Calculated properties

Q: What does binary-encounter-Bethe (BEB) theory on G0W0 levels//ωB97X-D3(BJ) give for gaseous In(dmp) (name: (3-dimethylaminopropyl)indium) (remark: this method missed its lab check)?
A: The maximum total electron-impact ionization cross section is 22.5 Å².

Q: What does r2SCAN meta-GGA give for a Zn atom (bonded to 4 O at 1.91 to 2.04 Å) in amorphous In-Ga-Zn oxide (In:Ga:Zn = 2:1:1) (defect-free, quenched sample 8) (remark: such values missed their lab check; a learned potential made the glass)?
A: The nuclear quadrupole coupling constant C_Q of ⁶⁷Zn is 13.7 MHz and the quadrupole asymmetry parameter η is 0.30.

Task: estimate the LC-ωPBE-D3(BJ)/SMD//B3LYP-D4 result for HF₂⁻-mediated Si–N bond breaking in the SiF₃-NHSi(NH₂)₃ cluster model of silicon nitride in water (3 additional explicit water molecules, 1 M etchant, associative mechanism) (remark: this method missed its lab check; another path, with a much lower barrier, may be taken instead; ωB97M-V's Si-N barriers are far below those from measured etch rates).
Answer: maximum Gibbs energy rise from the reactants or any minimum to a later transition state at 25 °C 46.6 kJ/mol and log10 of the reaction rate per bond in 1/s from the Eyring equation at 25 °C with 1 M etchant 4.6

Task: estimate the RPBE//r2SCAN+rVV10 result for the reaction NMe2* → MeN=CH2* + H* (ligand's decomposition on a metal; following HNMe2 → NMe2* + H) on bare Pt(111) (1.07 nm² cell) (remark: not checked against measurements; its electronic state is in doubt).
Answer: energy change of the reaction -0.42 eV

Q: What does DD-r2SCAN + one-dimensional multiphonon theory with HSE06 coupling give for Ge on Si's site next to interstitial H in beta-Si3N4 (P63/m) (net spin 1 μB at charge 0 and 0 μB at charge -1) (remark: it has rearranged away from the named sites; one charge is never the lowest (negative U); from an extrapolated curve; other routes probably dominate; such values missed their lab check badly, and real capture can be far faster)?
A: The direct nonradiative multiphonon hole capture cross section at room temperature, initial charge state -1 is 2.8e-21 cm².

Task: estimate the RPBE//r2SCAN+rVV10 result for the ligand transfer F* + GeCl4 → Cl* + GeFCl3, which hands Cl to the added Al atom (originally bonded to 5 F) on α-AlF₃(011̄2) + 1 AlF₃ (1.92 nm^2 surface supercell) (remark: r2SCAN+rVV10 missed its lab check on barriers; a higher saddle may lie on the way; a lower path may exist; the barrier may be largely the molecule's release from another site).
Answer: ΔE‡ relative to the adsorbed state 0.81 eV, saddle-point energy relative to the separated reactants 1.16 eV and reverse activation energy from the adsorbed products 0.43 eV

Task: estimate the r2SCAN+rVV10 result for a parallel bilayer of GaS sliding from AbbA BccB to AbbA CaaC stacking (under a vertical pressure of 2 GPa, sites lettered from the bottom, anions in capitals) (remark: not checked against measurements; the shear stress is rough).
Answer: maximum interfacial shear stress between the sliding layers 613 MPa

Q: What does r2SCAN meta-GGA give for an isolated 3.99 nm thick (110) slab of Nb (Im3̄m, #229) (17-layer slab) (remark: a lower magnetic state may have been missed)?
A: The DOS at EF is 1.37 states/(eV atom).